Calculated properties

## bare W(110), reaction Mo(NtBu)2(NMe2)2 → Mo(NtBu)2(NMe2)* + NMe2* (Mo(NtBu)2(NMe2)2 = bis(tert-butylimido)bis(dimethylamido)molybdenum) at a full inhibitor layer of acetylacetone (enol) (bound by Hacac → C5H7O2* + ½ H2; 2.7 per nm²), less one molecule per cell,, 1.48 nm² cell, gas at 10 Pa
transition-state theory on r2SCAN+rVV10 results
remark: not checked against measurements; its electronic state is in doubt; with estimated vibrations
activation energy of the reaction from the adsorbed state, from the local Arrhenius slope at 250 °C: 1.03 eV
log10 of the pre-exponential factor for the reaction from the adsorbed state in s⁻¹ at 250 °C: 13.1
log10 of the rate constant from the adsorbed state in s⁻¹ at 250 °C: 3.1
log10(r_fwd / s⁻¹) per site at 250 °C, reverse reaction neglected: -7.1

## amorphous Si3N4 with 4.3 NH2 and 4.3 NH per nm², carrying the product of N-H* + Mo(NMe2)4 → N-Mo(NMe2)3* + HNMe2, reaction Mo(NMe2)3* + H2 → MoH(NMe2)2* + HNMe2, 1.16 nm² cell, gas at 10 Pa
transition-state theory on HSE06-D3(BJ)//r2SCAN+rVV10 results
remark: not checked against measurements; its edge-sharing tetrahedra may be unusually reactive; one patch of a glass that a learned potential made; the reference surface relaxed to a lower form; the slab has a lower form
activation energy of the reaction from the adsorbed state, from the local Arrhenius slope at 250 °C: 0.86 eV
log10 of the rate constant from the adsorbed state in s⁻¹ at 250 °C: 4.9
log10 of the reactive sticking coefficient at 250 °C: -12.9

## bare ruthenium(0001), reaction [C2H3O2]* + TiCl4 → Cl* + [C2H3O2]TiCl3* at a full inhibitor layer of acetic acid (bound by AcOH → C2H3O2* + ½ H2; 7.6 per nm²), less one molecule per cell,, lateral cell area 1.57 nm², under 10 Pa of gas
transition-state theory on r2SCAN+rVV10 results
remark: not checked against measurements; from a constrained structure, not a true saddle; with estimated vibrations
activation energy of the reaction from the adsorbed state, from the local Arrhenius slope at 250 °C: 0.27 eV
log10 of the pre-exponential factor for the reaction from the adsorbed state in s⁻¹ at 250 °C: 12.7
log10 of the rate constant from the adsorbed state in s⁻¹ at 250 °C: 10.0
log10 of the backward rate constant (s⁻¹) at 250 °C: 0.8
log10(r_fwd / s⁻¹) per site at 250 °C, reverse reaction neglected: 3.5

## bare molybdenum(110), reaction MoO2Cl2 → MoO2Cl2* (between the inhibitors) at a full inhibitor layer of ethanethiol (bound by EtSH → C2H5S* + ½ H2; 5.9 per nm²), lateral cell area 1.54 nm², under 10 Pa of gas
transition-state theory on rev-vdW-DF2//r2SCAN+rVV10 results
remark: not checked against measurements; from a constrained structure, not a true saddle; the adsorbed precursor is ionized, so this holds only at about one per cell; the inhibitors move aside, over an unknown barrier; the top may be a constrained point on the way into the layer; with estimated vibrations
activation energy of the reaction from the adsorbed state, from the local Arrhenius slope at 400 °C: 1.08 eV
log10 of the rate constant from the adsorbed state in s⁻¹ at 400 °C: 4.1

## bare copper(111), reaction SiMe3(NEt2) → C7H18NSi* + H* (by C-H scission; SiMe3(NEt2) = (diethylamino)trimethylsilane), lateral cell area 0.88 nm², under 10 Pa of gas
transition-state theory on optB88-vdW//r2SCAN+rVV10 results
remark: r2SCAN+rVV10 missed its lab check on sticking probabilities
activation energy of the reaction from the adsorbed state, from the local Arrhenius slope at 250 °C: 0.61 eV
log10 of the rate constant from the adsorbed state in s⁻¹ at 250 °C: 6.9
log10 of the backward rate constant (s⁻¹) at 250 °C: 12.5
log10 of the reactive sticking coefficient at 250 °C: -3.0

## a-Al2O3 slab with 7.2 surface OH per nm², reaction [C6H6N]* + Mo(PhEt)2 → [C6H6N]Mo(PhEt)* + PhEt (Mo(PhEt)2 = bis(ethylbenzene)molybdenum) at a full inhibitor layer of aniline (bound by aniline + OH* → C6H6N* + H2O; 4.5 per nm²), less one molecule per cell,, lateral cell area 1.11 nm², under 10 Pa of gas
transition-state theory on r2SCAN+rVV10 results
remark: not checked against measurements; from a constrained structure, not a true saddle; one patch of a glass that a learned potential made; the constraint may raise the top; the slab has a lower form; with estimated vibrations
activation energy of the reaction from the adsorbed state, from the local Arrhenius slope at 250 °C: 3.86 eV
log10 of the pre-exponential factor for the reaction from the adsorbed state in s⁻¹ at 250 °C: 12.2
log10 of the rate constant from the adsorbed state in s⁻¹ at 250 °C: -25.0
log10 of the reactive sticking coefficient at 250 °C: -36.0

## amorphous SiO2 bearing 4.1 fluorine atoms per square nanometer, reaction RuO4 → RuO4 (which only trades O with the surface, and is left with no bond to it), lateral cell area 1.45 nm², under 10 Pa of gas
transition-state theory on ωB97M-V//r2SCAN+rVV10 results
remark: r2SCAN+rVV10 missed its lab check on sticking probabilities; its electronic state is in doubt; one patch of a glass that a learned potential made; the slab has a lower form; with estimated vibrations
activation energy of the reaction from the adsorbed state, from the local Arrhenius slope at 250 °C: 2.45 eV
log10 of the rate constant from the adsorbed state in s⁻¹ at 250 °C: -12.5
log10 of the reactive sticking coefficient at 250 °C: -23.9

## a-Ta2O5 slab with 4.7 surface OH per nm², reaction O-H* + Hf(MeCp)2Me(OMe) → O-Hf(MeCp)2(OMe)* + CH4 (Hf(MeCp)2Me(OMe) = methoxo(methyl)bis(methylcyclopentadienyl)hafnium), lateral cell area 1.27 nm², under 10 Pa of gas
transition-state theory on r2SCAN+rVV10 results
remark: this method missed its lab check on sticking probabilities; one patch of a glass that a learned potential made; the adsorbed molecule has a nearly broken bond; the slab has a lower form
activation energy of the reaction from the adsorbed state, from the local Arrhenius slope at 250 °C: 0.46 eV
log10 of the pre-exponential factor for the reaction from the adsorbed state in s⁻¹ at 250 °C: 12.5
log10 of the rate constant from the adsorbed state in s⁻¹ at 250 °C: 8.0

## amorphous HfO2 (OH density 6.7 nm⁻²) with MoF6 dissociatively chemisorbed as MoF5* and F* (the Mo atom having extracted one surface O in the relaxed product), reaction MoOF5* + H2 → MoHOF4* + HF, lateral cell area 1.19 nm², under 10 Pa of gas
transition-state theory on r2SCAN+rVV10 results
remark: not checked against measurements; a higher saddle may lie on the way; an unconfirmed saddle; one patch of a glass that a learned potential made; the precursor's own reaction is doubtful; with estimated vibrations
activation energy of the reaction from the adsorbed state, from the local Arrhenius slope at 250 °C: 1.45 eV
log10 of the pre-exponential factor for the reaction from the adsorbed state in s⁻¹ at 250 °C: 11.9
log10 of the rate constant from the adsorbed state in s⁻¹ at 250 °C: -2.0
log10 of the backward rate constant (s⁻¹) at 250 °C: 9.3
log10 of the reactive sticking coefficient at 250 °C: -15.4

## clean TiN(100), reaction GaMe3 → GaMe2* + Me* (GaMe3 = trimethylgallium), lateral cell area 1.16 nm², under 10 Pa of gas
transition-state theory on r2SCAN+rVV10 results
remark: this method missed its lab check on sticking probabilities; the saddle may be that of another motion; with estimated vibrations
activation energy of the reaction from the adsorbed state, from the local Arrhenius slope at 250 °C: 1.36 eV
log10 of the pre-exponential factor for the reaction from the adsorbed state in s⁻¹ at 250 °C: 13.4
log10 of the rate constant from the adsorbed state in s⁻¹ at 250 °C: 0.3
log10 of the backward rate constant (s⁻¹) at 250 °C: 5.9
log10(r_fwd / s⁻¹) per site at 250 °C, reverse reaction neglected: -0.2

## amorphous TiO2 with 4.1 OH per nm², reaction C2H5O* + H2O → EtOH + OH* at a full inhibitor layer of ethanol (bound by EtOH + OH* → C2H5O* + H2O; 4.1 per nm²), 1.46 nm² cell, gas at 10 Pa
transition-state theory on rev-vdW-DF2//r2SCAN+rVV10 results
remark: r2SCAN+rVV10 missed its lab check on layers' densities and losses; one patch of a glass that a learned potential made
activation energy of the reaction from the adsorbed state, from the local Arrhenius slope at 250 °C: 0.69 eV
log10 of the rate constant from the adsorbed state in s⁻¹ at 250 °C: 6.1
log10 of the backward rate constant (s⁻¹) at 250 °C: 11.1
log10 of the reactive sticking coefficient at 250 °C: -4.7

## unpassivated (010)-oriented NiSi (Pnma axes, with b the smallest lattice constant), reaction [C6H5N]H* + HfCl4 → [C6H5N]HfCl3* + HCl at a full inhibitor layer of aniline (bound by aniline → C6H6N* + H*; 2.7 per nm²), lateral cell area 1.13 nm², under 10 Pa of gas
transition-state theory on optB88-vdW//r2SCAN+rVV10 results
remark: not checked against measurements; from a constrained structure, not a true saddle; the slab has a lower form; with estimated vibrations
activation energy of the reaction from the adsorbed state, from the local Arrhenius slope at 250 °C: 2.01 eV
log10 of the rate constant from the adsorbed state in s⁻¹ at 250 °C: -6.3
log10 of the reactive sticking coefficient at 250 °C: -13.4